ZnTi4N3 [P6_3/mmc, hexagonal] / r2SCAN / incompressibility: 201 GPa
Ba2CoN [I4/mcm] / r2SCAN / incompressibility: 45 GPa
Ta9B19N25 [P3, trigonal] / r2SCAN / incompressibility: 325 GPa
Zr2Ti2VMn5Ni2 [Cm, monoclinic] / r2SCAN / incompressibility: 97 GPa
ZrCo3Rh4 [I4/mmm, tetragonal] / r2SCAN / incompressibility: 210 GPa
Hg4InSbSe4 [R3m, rhombohedral] / r²SCAN+rVV10 / incompressibility: 50 GPa
Bi2Sb2TeSe5 [P-1] / r²SCAN+rVV10 / incompressibility: 24 GPa
Mg2HgCdTe4 [I-4] / r²SCAN+rVV10 / incompressibility: 40 GPa
Sc2MoMn6 [I4_1/amd, tetragonal] / r2SCAN / incompressibility: 72 GPa
Mn2BiTe [Pnma, orthorhombic] / r2SCAN / incompressibility: 40 GPa
MnCo7Ga3Al3 [R3, rhombohedral] / r2SCAN / incompressibility: 165 GPa
MnRhAl2 [I4/mmm, tetragonal] / r2SCAN / incompressibility: 142 GPa
ZrTi2Fe2Rh3Sn3 [P3m1, trigonal] / r2SCAN / incompressibility: 149 GPa
V3Zn2N [P4132] / r2SCAN / incompressibility: 210 GPa
Nb8Fe7IrSb8 [R3m] / r2SCAN / incompressibility: 144 GPa
Na4SnTe4 [P-42_1c, tetragonal] / r2SCAN / incompressibility: 17 GPa
ReIr [Pmma, orthorhombic] / r2SCAN / incompressibility: 402 GPa
Li3La2V4O12 [P42/mmc] / r2SCAN / incompressibility: 185 GPa
WMo2B2 [Cmmm, orthorhombic] / r2SCAN / incompressibility: 326 GPa
LuTaRu4Sn2 [I4_1/amd, tetragonal] / r2SCAN / incompressibility: 210 GPa
Lu5Cu3O12 [I2_13, cubic] / r²SCAN+U / incompressibility: 127 GPa
ordered Sc0.5Ga0.5N [P3m1, trigonal] / r2SCAN / incompressibility: 179 GPa
HfNbFe3Rh [P63mc] / r2SCAN / incompressibility: 173 GPa
TaRu [P2/m, monoclinic] / r2SCAN / incompressibility: 266 GPa
Al2GeO5 [C2/c, monoclinic] / r2SCAN / incompressibility: 236 GPa
Zr2Be2Te [P-6m2, hexagonal] / r2SCAN / incompressibility: 109 GPa
CsHgF2 [P4/nmm] / r2SCAN / incompressibility: 22 GPa
Cs4BiCu6SbF22 [Pm, monoclinic] / r²SCAN+U / incompressibility: 31 GPa
ordered BaZr0.75Ti0.25B2O6 [R-3c, rhombohedral] / r²SCAN+rVV10 / incompressibility: 103 GPa
TiSe2 [Fd-3m, cubic] / r²SCAN+rVV10 / incompressibility: 51 GPa
quaternary Heusler TaFeCoAl / r2SCAN / incompressibility: 194 GPa
In2VTe4 [P-3m1, trigonal] / r²SCAN+rVV10 / incompressibility: 29 GPa